N solute atom at an As lattice site, coherent TB on (111), in BAs (boron arsenide) (F-43m, No. 216) (rotational twin, 0 charge state, energy at its bulk site set to zero) was studied in HSE06 on r²SCAN geometries (VASP) (remark: not checked against measurements), where its E_site at d = 1.1 Å from the fault center (cation-face side, hexagonal layer) equals 0.088 eV, its segregation energy E_seg (negative if favorable) in locally cubic stacking, 1.7 Å from the fault center on the anion-face side equals 0.007 eV and its segregation energy E_seg (negative if favorable) in locally cubic stacking, 4.5 Å from the fault center on the anion-face side equals 0.003 eV.